Calculations on an O atom (bonded to 2 Ga and 1 Zn at 1.83 to 1.92 Å) in low-density amorphous structure of InGaZnO4 at 4.75 grams per cubic centimetre (defect-free, melt-quenched sample 5) with HSE06 on r2SCAN geometries (remark: such values missed their lab check; a learned potential made the glass) yield a ¹⁷O quadrupole coupling constant (C_Q) of 5.64 MHz.